First-principles data

According to DD-PBE0 on HSE06 geometries, W on Hf's site next to a vacancy of Hf in monoclinic HfO2 (P21/c) (charge -1, spin 1/2, about C1 symmetry, nucleus: Hf with 7 O at 2.05 to 2.21 Å, 2.11 Å from the atom with the most spin) (remark: this charge is never the stable one) has a site spin magnetisation (Voronoi-cell integration) of -0.013 electrons.
According to DD-PBE0 on HSE06 geometries, Se on Si's site next to interstitial Cl in diamond cubic Si (Fd-3m) (charge 0, spin 1/2, about Cs symmetry, nucleus: Si with 1 Cl at 2.06 Å and 3 Si at 2.32 to 2.33 Å, 4.76 Å from the atom with the most spin) (remark: probably depends on the cell's size; sensitive to the k-mesh) has a site spin magnetisation (Voronoi-cell integration) of 0.016 electrons.
According to PBEsol on HSE06 geometries, Sc on Hf's site next to Y on Zr's site in HfZrO4 (Pc) (polar orthorhombic phase, Hf and Zr in alternate (001) planes, charge -1, spin 1/2, about C1 symmetry, nucleus: Hf with 7 O at 2.03 to 2.26 Å, 4.55 Å from the atom with the most spin) (remark: this charge is never the stable one) has a site spin magnetisation (Voronoi-cell integration) of 0.001 electrons.
At the r2SCAN on HSE06 geometries level, yttrium-site iron (Fe(Y)) in bixbyite O₃Y₂ (charge +1, spin 2, on the Y site with 6 O at a mean 2.28 Å, about Ci symmetry, nucleus: Y with 6 O at 2.22 to 2.39 Å, 3.43 Å from the atom with the most spin, mean of 2 alike) shows a site spin magnetisation (Voronoi-cell integration) of 0.004 electrons.